{"compound": "TiV2O7", "space_group": "Pa-3", "system": "(100) slab", "method": "r2SCAN", "IP [eV]": 8.82}
{"compound": "NaMnCl4", "space_group": "P2/c", "system": "(11-1) slab", "method": "r2SCAN+rVV10", "IP [eV]": 7.40}